## Li5PS (P4/mmm)
MS2 results
directional harmonic mean hole mass ⟨1/mh*⟩⁻¹: 0.469 mₑ

## Mn4Ir3PtSn4 (P-43m), spins tetrahedral
r2SCAN meta-GGA results
maximum local spin moment: 3.997 μ_B
energy relative to the ferromagnetically initialized state: -82.29 meV per Mn atom

## ordered Mo0.5W0.5Se3 (P4mm)
r2SCAN meta-GGA results
computed band-gap energy: 0.0 eV

## BiIn (P-6m2), -1% [0001] uniaxial strain
PET-OMAD-S (machine-learned potential) results
remark: doubtful: it relaxed to a cell whose proportions differ from the given one's by over 8%
strain energy Es: 0.463 meV atom⁻¹
uniaxial stress (+ tensile, − compressive): -0.505 GPa